Task: estimate the r2SCAN+rVV10 shifted to the HSE06 gap result for Sr2MgP2 [Ibam, No. 72].
Answer: index of refraction along a at a wavelength of 589 nm 2.95, refractive index along the b axis at 589 nm 2.91 and refractive index at 589 nm for light polarized along c 3.16

Q: What does r2SCAN+U give for Sr2FeAlO5 [Cmc21, No. 36]?
A: The average volume per atom is 13.0 Å3/atom.

Q: What does r2SCAN meta-GGA give for Rb3Nb3O6(BO3)2 [P31m]?
A: The electron occupation of the 2p subshell per oxygen atom is 4.9 and the DOS-weighted average of E − E_VBM over occupied O 2p states is -2.29 eV.

Q: What does r2SCAN + SOC give for Mn3Pd3Au2 [Pmmm, No. 47]?
A: The MAE density is 0.40 MJ/m³, the E_MAE is 0.10 meV per magnetic atom, the magnetocrystalline anisotropy field μ₀H_A is 2.1 T, the hardness parameter κ is 1.52, the theoretical maximum energy product is 43 kJ/m³ and the spin-only magnetisation is 0.46 T.

Q: What does r2SCAN meta-GGA give for SrInSn4 [F-43m, No. 216]?
A: The lightness (L*) is 89, the a* value is 2, the CIELAB b* (+ yellow, − blue) is 0.00 and the CIELAB chroma C* is 2.

Q: What does r2SCAN meta-GGA give for Eu2SiO3Cl2 [I4/m, No. 87]?
A: The net magnetization is 1.75 μB/atom.

Task: estimate the r2SCAN meta-GGA result for Sc4PtAu3 [Pmmm, No. 47].
Answer: unscreened plasma energy of the conduction electrons 5.64 eV, minimum unscreened plasma energy over polarizations 5.45 eV, first (lowest) plasmon energy 11.97 eV, localised surface plasmon Q factor (−ε_1/ε_2) for 633 nm light 0.76, fraction of incident sunlight absorbed by an opaque specimen 39 % and daylight transmittance of a 10 nm film 62 %

Task: estimate the r2SCAN+rVV10 result for Tl2Ge2Se5 [C2/c, No. 15].
Answer: electron occupation of the 6s subshell per thallium atom 1.9, DOS-weighted average of E − E_VBM over occupied Tl 6s states -4.15 eV, electron occupation of the 6p subshell per thallium atom 1.0, electron occupation of the 4s subshell per germanium atom 1.3, DOS-weighted average of E − E_VBM over occupied Ge 4s states -9.66 eV and electron occupation of the 4p subshell per germanium atom 2.3

Q: What does r2SCAN+rVV10 give for ScNpBr6 [C2/m, No. 12]?
A: The hole effective mass at 3° from [10−1] is 1.7 m0, the hole effective mass at 4° from [101] is 7.4 m0 and the effective mass of holes in the b direction is 15 m0.

Q: What does r2SCAN meta-GGA give for RhPd2PtSn2 [Pmc21, No. 26]?
A: The density of states at the Fermi level with spin-orbit coupling is 0.23 per eV per atom.

Q: What does r2SCAN+U give for CuCoV4O12 [P1]?
A: The EFG tensor eigenvalue V_zz for Cu is -18.5 ×10²¹ V/m², the copper electric field gradient (EFG) asymmetry parameter is 0.07, the Cu NQCC (absolute value) is 98.5 MHz, the highest ν_NQR(Cu) is 49.3 MHz, the EFG tensor eigenvalue V_zz for Co is 7.90 ×10²¹ V/m² and the cobalt electric field gradient (EFG) asymmetry parameter is 0.80.

Q: What does r2SCAN meta-GGA give for Ag5F7 [P-1, No. 2]?
A: The bulk-to-shear modulus ratio is 6.13, the longitudinal speed of sound is 3.49 km/s, the transverse sound velocity is 1.28 km/s, the mean sound velocity v_m is 1.45 km/s, the θ_D is 178 K and the minimum lattice thermal conductivity κ_min is 0.57 W/mK.